DFT results

r2SCAN+rVV10 run on diamond(111), with one H on each top C atom, after replacing 1.1 H per nm² by Cl, 0.88 nm² cell finished: number of broken back bonds in the cell = 0
r2SCAN+rVV10 run on hydroxylated, reconstructed tetragonal SrTiO3(001) with a SrO termination, twofold Sr-bridging OH and lattice OH, following replacement of 3.3 OH per nm² by Br, 1.21 nm² cell finished: number of broken back bonds in the cell = 0